Simulation summary

aminated (001) facet of monoclinic HfO2 with bridge sites occupied by NH2 at 3.8 groups/nm² and OH at 3.8 groups/nm², aniline adsorbed, A = 1.06 nm² per cell by transition-state theory on HSE06-D3(BJ)//r2SCAN+rVV10 (remark: not checked against measurements; the slab has a lower form) -> Arrhenius activation energy of molecular desorption (250 °C) 0.97 eV, log10 of the rate constant of molecular desorption in s⁻¹ (150 °C) 6.2, log10 of the rate constant of molecular desorption in s⁻¹ (250 °C) 8.5, log10 of the rate constant of molecular desorption in s⁻¹ (350 °C) 9.9, log10 of the rate constant of molecular desorption in s⁻¹ (450 °C) 11.0
clean (110) facet of W, isopropoxodimethylaluminium adsorbed on a full inhibitor layer of aniline (bound by aniline → C6H6N* + ½ H2; 2.0 per nm²), less one molecule per cell,, A = 1.48 nm² per cell by transition-state theory on rev-vdW-DF2//r2SCAN+rVV10 (remark: not checked against measurements; with estimated vibrations) -> Arrhenius activation energy of molecular desorption (250 °C) 2.31 eV, log10 of the rate constant of molecular desorption in s⁻¹ (150 °C) -7.6, log10 of the rate constant of molecular desorption in s⁻¹ (250 °C) -2.3, log10 of the rate constant of molecular desorption in s⁻¹ (350 °C) 1.2
clean (0001) facet of Ru, bis(cyclopentadienyl)ruthenium adsorbed on a full inhibitor layer of aniline (bound by aniline → C6H6N* + ½ H2; 1.9 per nm²), less one molecule per cell,, A = 1.57 nm² per cell by transition-state theory on r2SCAN+rVV10 (remark: not checked against measurements; with estimated vibrations) -> Arrhenius activation energy of molecular desorption (250 °C) 2.52 eV, log10 of the prefactor of molecular desorption in s⁻¹ (250 °C) 17.3, log10 of the rate constant of molecular desorption in s⁻¹ (150 °C) -12.7, log10 of the rate constant of molecular desorption in s⁻¹ (250 °C) -7.0, log10 of the rate constant of molecular desorption in s⁻¹ (350 °C) -3.1
a-SiO2 with a surface OH coverage of 4.1 per nm², Mo(C6H6)2 adsorbed on a full inhibitor layer of (dimethylamino)trimethylsilane (bound by SiMe3(NMe2) + H* → SiC3H9* + C2H7N; 2.8 per nm²), A = 1.45 nm² per cell by transition-state theory on r2SCAN+rVV10 (remark: not checked against measurements; a structure isn't fully relaxed; one patch of a glass that a learned potential made; the slab has a lower form; with estimated vibrations) -> Arrhenius activation energy of molecular desorption (250 °C) 0.49 eV, log10 of the prefactor of molecular desorption in s⁻¹ (250 °C) 16.4, log10 of the rate constant of molecular desorption in s⁻¹ (150 °C) 10.6, log10 of the rate constant of molecular desorption in s⁻¹ (250 °C) 11.7, log10 of the rate constant of molecular desorption in s⁻¹ (350 °C) 12.5
Mo(110) surface covered by half a monolayer of oxygen on triply coordinated sites in a (2×1) pattern, butanethiol adsorbed, A = 1.12 nm² per cell by transition-state theory on optB88-vdW//r2SCAN+rVV10 (remark: not checked against measurements) -> Arrhenius activation energy of molecular desorption (250 °C) 1.31 eV, log10 of the rate constant of molecular desorption in s⁻¹ (150 °C) 2.2, log10 of the rate constant of molecular desorption in s⁻¹ (250 °C) 5.2, log10 of the rate constant of molecular desorption in s⁻¹ (350 °C) 7.2, log10 of the rate constant of molecular desorption in s⁻¹ (450 °C) 8.7
clean (111) facet of Cu, tricarbonyl(trimethylenemethane)ruthenium adsorbed on a full inhibitor layer of hexafluoroacetylacetone (enol) (bound by Hhfac → C5HO2F6* + ½ H2; 2.7 per nm²), less one molecule per cell,, A = 1.48 nm² per cell by transition-state theory on rev-vdW-DF2//r2SCAN+rVV10 (remark: not checked against measurements; the inhibitors move aside, over an unknown barrier; with estimated vibrations) -> Arrhenius activation energy of molecular desorption (250 °C) 0.59 eV, log10 of the rate constant of molecular desorption in s⁻¹ (150 °C) 10.6, log10 of the rate constant of molecular desorption in s⁻¹ (250 °C) 12.0, log10 of the rate constant of molecular desorption in s⁻¹ (350 °C) 12.9
amorphous Al2O3 with 7.2 OH per nm², MoCl5 adsorbed on a full inhibitor layer of phenol (bound by phenol + OH* → C6H5O* + H2O; 3.6 per nm²), less one molecule per cell,, 1.11 nm² cell by transition-state theory on r2SCAN+rVV10 (remark: not checked against measurements; one patch of a glass that a learned potential made; the slab has a lower form; with estimated vibrations) -> Arrhenius activation energy of molecular desorption (400 °C) 1.30 eV, log10 of the prefactor of molecular desorption in s⁻¹ (400 °C) 17.6, log10 of the rate constant of molecular desorption in s⁻¹ (250 °C) 5.0, log10 of the rate constant of molecular desorption in s⁻¹ (400 °C) 7.8, log10 of the rate constant of molecular desorption in s⁻¹ (550 °C) 9.6
bare TiN(100) slab, bis(ethylcyclopentadienyl)ruthenium adsorbed on a full inhibitor layer of hexafluoroacetylacetone (enol) (bound by Hhfac → C5HO2F6* + ½ H2; 2.8 per nm²), less one molecule per cell,, A = 1.78 nm² per cell by transition-state theory on optB88-vdW//r2SCAN+rVV10 (remark: not checked against measurements; its electronic state is in doubt; with estimated vibrations) -> Arrhenius activation energy of molecular desorption (250 °C) 0.73 eV, log10 of the rate constant of molecular desorption in s⁻¹ (150 °C) 9.5, log10 of the rate constant of molecular desorption in s⁻¹ (250 °C) 11.2, log10 of the rate constant of molecular desorption in s⁻¹ (350 °C) 12.3
Cu2O(100) with 5.6 bridging OH/nm² (model of native copper oxide), HfCl4 adsorbed on a full inhibitor layer of (dimethylamino)trimethylsilane (bound by SiMe3(NMe2) + H* → SiC3H9* + C2H7N; 2.8 per nm²), less one molecule per cell,, A = 1.43 nm² per cell by transition-state theory on HSE06-D3(BJ)//r2SCAN+rVV10 (remark: not checked against measurements; with estimated vibrations) -> Arrhenius activation energy of molecular desorption (250 °C) 1.71 eV, log10 of the rate constant of molecular desorption in s⁻¹ (150 °C) -2.4, log10 of the rate constant of molecular desorption in s⁻¹ (250 °C) 1.5, log10 of the rate constant of molecular desorption in s⁻¹ (350 °C) 4.2
amorphous Si3N4 with 4.3 NH2 and 4.3 NH per nm², (ethylcyclopentadienyl)(pyrrolyl)ruthenium adsorbed on a full inhibitor layer of acetylacetone (enol) (bound by Hacac + NH2* → C5H7O2* + NH3; 3.4 per nm²), less one molecule per cell,, 1.16 nm² cell by transition-state theory on HSE06-D3(BJ)//r2SCAN+rVV10 (remark: not checked against measurements; one patch of a glass that a learned potential made; the slab has a lower form; with estimated vibrations) -> Arrhenius activation energy of molecular desorption (250 °C) 0.70 eV, log10 of the rate constant of molecular desorption in s⁻¹ (150 °C) 9.6, log10 of the rate constant of molecular desorption in s⁻¹ (250 °C) 11.2, log10 of the rate constant of molecular desorption in s⁻¹ (350 °C) 12.3
a-TiO2 with a surface OH coverage of 4.1 per nm², MoCl5 adsorbed on a full inhibitor layer of 3-hexyne (bound by hexyne + H* → C6H11*; 2.7 per nm²), less one molecule per cell,, A = 1.46 nm² per cell by transition-state theory on rev-vdW-DF2//r2SCAN+rVV10 (remark: not checked against measurements; one patch of a glass that a learned potential made; with estimated vibrations) -> Arrhenius activation energy of molecular desorption (400 °C) 1.15 eV, log10 of the rate constant of molecular desorption in s⁻¹ (250 °C) 5.9, log10 of the rate constant of molecular desorption in s⁻¹ (400 °C) 8.4, log10 of the rate constant of molecular desorption in s⁻¹ (550 °C) 10.0
Si(100)-(2×1), with one NH2 and one H on each dimer, and every NH2 on the same side of the row, butanethiol adsorbed, 1.18 nm² cell by transition-state theory on rev-vdW-DF2//r2SCAN+rVV10 (remark: not checked against measurements) -> Arrhenius activation energy of molecular desorption (250 °C) 0.42 eV, log10 of the rate constant of molecular desorption in s⁻¹ (150 °C) 11.5, log10 of the rate constant of molecular desorption in s⁻¹ (250 °C) 12.5